First-principles data

Crystal, Space group, System, Functional, Remark, Result
CsH7, P2_13, -, r2SCAN meta-GGA, -, cell volume per atom 16.6 Å³ per atom
NaBi2TaO6, R3, -, HSE06 hybrid DFT, -, cell volume per atom 14.6 Å³ per atom
Li4Ca3Si2N6, P-1, -, r2SCAN meta-GGA, -, theoretical density 2.88 g/cc; crystal binding energy relative to isolated atoms 4.52 eV atom⁻¹
NiMnS2, R-3m, -, r2SCAN meta-GGA, -, maximum local moment m_max 4.19 μB; saturation magnetisation μ_0M_s 0.56 T; E(lowest non-FM order) − E(FM) 2 meV per magnetic atom
KNaPdTe2, Imm2, -, r2SCAN meta-GGA, -, magnetic moment 0.00 μ_B/atom
ReC4N3, R-3c, -, r2SCAN meta-GGA, -, cell volume per atom 10.0 Å³ per atom
CaEr6Ir2Po2, Imm2, compare: mixture, DFT (PBEsol), 4f moments left out, maximum local magnetic moment (PBEsol) 0.00 μB
K5I4Br, C2/m, -, r2SCAN+rVV10, -, formation energy from the elements -1.75 eV atom⁻¹